Simulation summary

r2SCAN+rVV10 predicts that polar orthorhombic (Pca21) Hf0.5Zr0.5O2 with Pb on 6.25% of the cation sites and compensating vacancies on 3.12% of the O sites (stress-free, one quasi-random Hf15Zr15Pb2O62 cell) (remark: not checked against measurements) has a Hill bulk modulus of 190 GPa and a Hill shear modulus of 101 GPa. rev-vdW-DF2//r2SCAN+rVV10 gives the reaction In(CH3)2* → InCH3* + CH3* (decomposition of an adsorbed fragment; the group's CH3 moves to a surface Si atom that is three or more bonds from its site, and its In atom bonds to a surface Si atom that is two bonds from its site) at the two atoms of one dimer (Si-In(CH3)2 and Si-CH3) on otherwise clean Si(001)-2×1 (2.36 nm² cell) (remark: not checked against measurements; the path was followed in a higher electronic state; the surface rearranged as it relaxed) a reaction energy of -1.21 eV. RPBE//r2SCAN+rVV10 gives the reaction F* + aniline → NHPh* + HF on TiN(111), with a full layer of F in the places of the next N (0.93 nm² cell) (remark: not checked against measurements) a reaction energy (from the separated reactants to the adsorbed products) of 1.82 eV, a reaction energy (from the separated reactants to the separated products) of 1.82 eV and a desorption energy of the gaseous product of 0.00 eV. HSE06 (partly with r2SCAN force constants) + T-matrix and Boltzmann transport predicts that arsenic at the aluminum position (As_Al) in α-Al2O3 (charge +2, defect conc. 1E20 cm-3, w/o free-carrier scattering) (remark: the same calculation in r2SCAN missed its lab check on dopants that give free carriers) has a mean phonon-defect scattering rate from the mass change alone (2 THz) of 0.27 ns⁻¹, a mean phonon-defect scattering rate from the mass change alone (3 THz) of 1.9 ns⁻¹, a mean phonon-defect scattering rate from the mass change alone (4 THz) of 9.8 ns⁻¹, a mean phonon-defect scattering rate from the mass change alone (6 THz) of 160 ns⁻¹, a mean phonon-defect scattering rate from the mass change alone (8 THz) of 84 ns⁻¹ and a mean phonon-defect scattering rate from the mass change alone (12 THz) of 38 ns⁻¹. r2SCAN+rVV10 predicts that the reaction O-H* + Ru(EtCp)2 → O-Ru(EtCp)* + EtCpH (Ru(EtCp)2 = bis(ethylcyclopentadienyl)ruthenium) at a full inhibitor layer of dichlorodimethylsilane (bound by SiMe2Cl2 + H* → SiC2H6Cl* + HCl; 2.8 per nm²), less one molecule per cell, on amorphous SiO2 with 4.1 OH per 100 Å² of surface (1.45 nm² periodic slab model) (remark: one patch of a glass that a learned potential made; the slab has a lower form) has a reacting H-C distance at the transition state of 1.15 Å, a reacting Ru-O distance at the transition state of 2.79 Å, a reacting O-H distance at the transition state of 1.67 Å, a reacting Ru-C distance at the transition state (shortest of 5) of 2.19 Å and a reacting Ru-C distance at the transition state (longest of 5) of 2.44 Å. RPBE ΔSCF on r2SCAN+rVV10 geometries gives a C atom (in CO; bonded to O, and to Ni of the surface) of reacted W(CO)6 (split into C5O5W (on Al and Ni) and CO (on Ni)) on bare NiAl(110) surface (adsorbate coverage of 1.08 per nm²) (remark: its lab check passed, but had no case like this; other products may be lower) a core-level C 1s binding energy (from the Fermi level, calibrated to one measured line) of 285.95 eV. ωB97M-V without VV10//ωB97X-D3(BJ) gives gaseous SiMe2(CF3) (name: dimethyl(trifluoromethyl)silicon) a dipole moment of 3.05 D. LAK on r2SCAN geometries gives a Ga atom (bonded to 4 O at 1.82 to 1.92 Å) in amorphous InGaZnO4 cooled from the melt at 270 K/ps (non-defective cell, melt-quench realization 5) (remark: such values missed their lab check; a learned potential made the glass) a quadrupole coupling C_Q of ⁷¹Ga of 16.7 MHz. optB88-vdW//rev-vdW-DF2 predicts that CH3C(CH2)CH2 adsorbate on Mo3Si(110), Si-terminated (remark: the same calculation in rev-vdW-DF2 missed its lab check) has a formation energy (against CH4(g) and H2(g)) of 2.73 eV. HSE06 predicts that V_O + 2H near the interface of a-Al2O3 on bixbyite In2O3(001) (depth in a-Al2O3 = 1.2 Å, relative to interface 1) (remark: one site in one model; a lower structure may be missing; not checked against measurements) has a binding energy (positive if bound) relative to 2 free H atoms (charge +2 before and after) of 4.47 eV. scalar-relativistic CCSD(T) gives a two-atom system of uncharged Nb and Tc in free space (ΔE = E_pair − ΣE_atom, lowest electronic state identified) (remark: not checked against measurements; less sure, as one determinant describes the pair poorly) an interaction energy (1.1 Å apart) of 103.0 eV, an interaction energy (1.2 Å apart) of 58.81 eV, an interaction energy (1.3 Å apart) of 31.84 eV, an interaction energy (1.4 Å apart) of 15.34 eV, an interaction energy (1.5 Å apart) of 5.384 eV and an interaction energy (1.6 Å apart) of -0.209 eV. RPBE predicts that a homoepitaxial Cu adatom on Cu(111) under 3% biaxial compressive strain (remark: the same calculation in r2SCAN+rVV10 missed its lab check on metal adatoms) has an adsorption energy from the free atom (negative if bound) of -2.261 eV. ωB97M-V//ωB97X-D3(BJ) gives the gas-phase dissociation InHF2 → InF2 + H (remark: not checked against measurements) a bond dissociation energy at 0 K of 2.94 eV. r2SCAN+rVV10 on rescaled PBEsol geometries gives cleavage through a sheet of Ni on Fe sites in the (110) plane of Fe [Im-3m] (4.55 Ni per nm² or 1 per 4 primitive cells of the plane, neutral cell, cut between atomic planes 1.97 Å apart) (remark: the same calculation in PBEsol missed its lab check) a change in the relaxed work of separation per Ni atom (its segregation energy from the crystal to the new surface, negative if it embrittles) of -0.25 eV and a relative change in the relaxed work of separation (from the pure crystal's) of -3.0 %. B2GP-PLYP-D3(BJ)//ωB97X-D3(BJ) predicts that the gas-phase dissociative electron attachment e⁻ + HfH(NMe2)3 → Hf(NMe2)3 + H⁻ (remark: not checked against measurements) has a thermochemical threshold energy at 0 K of 3.00 eV. scalar-relativistic LDA gives an isolated pair of neutral F and Y atoms (lowest electronic state found, spin-unrestricted) (remark: unlike r2SCAN's) a net number of unpaired spins (0.7 Å apart) of 2. ωB97M-V//ωB97X-D3(BJ) gives the reaction NbCl5(NH3)(g) → NbCl4(NH3)(g) + Cl(g) (remark: not checked against measurements) a bond dissociation energy at 0 K of 2.80 eV. r2SCAN-D4/SMD//B3LYP-D4 gives the aqueous cleavage of the Si-O bond of Si(OH)-O at a bridgehead of the cage Si(OSiH2O)3SiH (a cluster model of SiO2) by HF (3 additional explicit water molecules, 1 M etchant, associative mechanism) (remark: this method missed its lab check; in ωB97M-V/SMD it lies below a neighboring minimum, so is no barrier from that side) a Gibbs energy of the second transition state relative to the separated reactants (Si-O breaks and H transfer, 25 °C) of 38.6 kJ/mol. r2SCAN+rVV10 with PBEsol's Born charges and ε∞ predicts that perovskite-phase SrTiO3 with Ba occupying 7 of the Sr sites in 8 formula units (single stress-free SQS, space group R3m, pseudocubic axes a ≤ b ≤ c, single-domain response at 0 K and constant strain) (remark: this method missed its lab check; the cell is polar, so this may be a frozen ferroelectric's response; omits the quantum motion that keeps real SrTiO3 non-polar) has a lowest principal static permittivity of 33.9, a middle principal static permittivity of 69.5 and a highest principal static permittivity of 69.5. r2SCAN with semicore states predicts that an In atom (bonded to 5 O at 2.06 to 2.30 Å) in a-In–Ga–Zn–O with cation ratio In:Ga:Zn = 3:2:1 (non-defective cell, melt-quench realization 2) (remark: such values missed their lab check, which had only other elements; a learned potential made the glass) has a quadrupole coupling C_Q of ¹¹⁵In of 371 MHz. HSE06 on r2SCAN geometries predicts that an Cu atom dissolved interstitially in amorphous ZnSnO3 (q = +1 e, Fermi level in mid-gap, arithmetic mean over the global-minimum sites of the cells) (remark: not checked against measurements; a learned potential made the glass) has a solution energy (against a free Cu atom) of -3.58 eV. PBEsol predicts that polar orthorhombic HfO2 (space group 29) with cation-site Ca at 3.12% and compensating O vacancies on 1.56% of the O sublattice ((111) thin film, in-plane biaxial strain +3%, one Hf31CaO63 quasirandom supercell, homogeneous ferroelectric switching with the path passing through the tetragonal polymorph) (remark: not checked against measurements; the tetragonal structure is no minimum here, so the path may pass by others) has a switching barrier of 29.6 meV per formula unit, an energy of the reversed state relative to the start, with the dopants left in place of 5.1 meV per formula unit and a spontaneous polarization (half the charge switched along c) of 39.9 μC/cm². r2SCAN+rVV10 predicts that the reaction Al-O + HF → Al-F + H-O of one molecule with one Al-O bond in a-Al2SiO5 (at one 1.72 Å bond picked for a low transition state, with the attacked Al bonded to 4 O, and the leaving O to 1 Si and 1 Al at an angle of 121° to the bond, with the molecule beside it, before it reacts) (remark: a learned potential made the glass) has a Bader charge of the attacked Al of 2.51 e, a Bader charge of the leaving O of -1.60 e, a Bader charge of the molecule's F of -0.84 e and a Bader charge of the transferred H of 0.77 e. transition-state theory on rev-vdW-DF2//r2SCAN+rVV10 gives WCl5 adsorbed on a full inhibitor layer of aniline (bound by aniline → C6H6N* + ½ H2; 2.0 per nm²) on bare W(110) (1.48 nm² cell, gas at 10 Pa) (remark: not checked against measurements; the inhibitors move aside, over an unknown barrier; with estimated vibrations) a log10 of the equilibrium fractional coverage by the intact molecule, ignoring reactions (400 °C) of 0.0.